DFT results

Formula  Symmetry  System  Theory  Result
Sr2Ca3SF8  P-3m1  -  DFT-HSE06  calculated least direct gap 4.81 eV
Tl2Ba21F48 (thallium barium fluoride)  Cmmm  -  DFT-r2SCAN  net magnetic moment 0.00 μB/atom
Li3NdOSe2  P4/nmm  -  r2SCAN+rVV10  formation energy -2.10 eV/atom
Rb2Na  P63/mmc  (10-10) surface  r2SCAN+rVV10  work function 2.18 eV